Calculated properties

PET-MAD-S 1.6 (machine-learned potential) run on CsCl-type RuTi (remark: without LO-TO splitting) finished: top zone-centre optical mode = 218 cm^-1